{"compound": "MnFeSn4", "space_group": "I422", "method": "r²SCAN, for the best-conducting or the mean polarisation", "remark": "above a zero of ε1 at 0.44 eV that is too damped to count", "E_pl of the lowest plasmon mode (best-conducting or average polarization) [eV]": 15.09}
{"compound": "Sc2Ti3Ge4", "space_group": "P21/c", "method": "r²SCAN, for the best-conducting or the mean polarisation", "remark": "above a zero of ε1 at 1.18 eV that is too damped to count", "E_pl of the lowest plasmon mode (best-conducting or average polarization) [eV]": 17.31}
{"compound": "Ca3Pt7Si4", "space_group": "C2/m", "method": "r²SCAN, for the best-conducting or the mean polarisation", "remark": "above a zero of ε1 at 0.95 eV that is too damped to count", "E_pl of the lowest plasmon mode (best-conducting or average polarization) [eV]": 17.03}
{"compound": "Rh3Bi2S2", "space_group": "I213", "method": "r²SCAN, for the best-conducting or the mean polarisation", "remark": "above a zero of ε1 at 0.45 eV that is too damped to count", "E_pl of the lowest plasmon mode (best-conducting or average polarization) [eV]": 20.04}
{"compound": "Ga3S4", "space_group": "P-43m", "method": "r²SCAN+rVV10, for the best-conducting or the mean polarisation", "E_pl of the lowest plasmon mode (best-conducting or average polarization) [eV]": 1.71}
{"compound": "A15 Mo3Si", "space_group": "Pm-3n", "method": "r²SCAN, for the best-conducting or the mean polarisation", "remark": "above a zero of ε1 at 1.37 eV that is too damped to count", "E_pl of the lowest plasmon mode (best-conducting or average polarization) [eV]": 22.08}
{"compound": "NbTe4", "space_group": "P4/mcc", "method": "r²SCAN+rVV10, for the best-conducting or the mean polarisation", "E_pl of the lowest plasmon mode (best-conducting or average polarization) [eV]": 0.84}
{"compound": "ZrVN", "space_group": "P4/nmm", "method": "r²SCAN, for the best-conducting or the mean polarisation", "remark": "above a zero of ε1 at 1.62 eV that is too damped to count", "E_pl of the lowest plasmon mode (best-conducting or average polarization) [eV]": 15.97}